compound & system & theory & remark & estimated outward kinetic energy Ek retained by the tungsten atom after ejection by a recoil of 10.74 eV [eV] & estimated outward kinetic energy Ek retained by the tungsten atom after ejection by a recoil of 15.6 eV [eV] \\
\hline
surface obtained by adding 1.2 H atoms per nm² to bare W(110) & recoil ejection of WH from the surface, kick along the outward normal to the group WH as a whole with ligands that it shared with its neighbours, which has 10 W-W and 2 H-W bonds to the surface and whose W lies 1.10 Å below the highest atom, 0.85 nm² cell at 0 K & r²SCAN molecular dynamics & not checked against measurements & 0.05 & 5.12 \\